* Zn7S5SeTe in R3m, under uniaxial strain of +1% in the [0001] direction: HSE06 calculated Eg^dir 1.116 eV, strain-induced change in total energy 0.740 meV per atom, σ (uniaxial, tension positive) 1.111 GPa
* PbTe2 in Pa-3: r2SCAN+rVV10 calculated Eg^dir 0.777 eV
* Zr5SSe9 in P3m1: HSE06+D3(BJ) calculated Eg^dir 1.686 eV
* ZrMo2O8 in C2/m, -0.8% uniaxial strain along [001]: HSE06+D3(BJ) calculated Eg^dir 4.453 eV